Simulation summary

DFT (r2SCAN) run on amorphous Ga-Zn oxide (Ga:Zn = 1:2), Zn atom (bonded to 4 O; 3.81 Å from the defect) at an O vacancy holding two H (charge 0; as two H on metals; the missing O was bonded to 2 Ga and 1 Zn; nearest metals Zn at 1.7 Å, Ga at 2.3 Å, Ga at 2.3 Å, Zn at 3.4 Å and Ga at 3.4 Å) (remark: such values missed their lab check; a learned potential made the glass) finished: nuclear quadrupole coupling constant C_Q of ⁶⁷Zn = 19.3 MHz, quadrupolar asymmetry parameter ηQ = 0.17
r2SCAN on r2SCAN+rVV10 geometries run on unsupported (011) nanosheet comprising 8 cationic layers of orthorhombic Pca21-ZrO₂, polarization along c, H₂O adsorbed on both sides, 2 per side per 38 Å² surface cell (remark: the same calculation in r2SCAN+rVV10 missed its lab check; includes the effect of the field from its faces' net charge; the bare film is only metastable; it may have no barrier to the lower form; only metastable) finished: reaction energy per H₂O taken up by the bare film (negative if exothermic) = -1.578 eV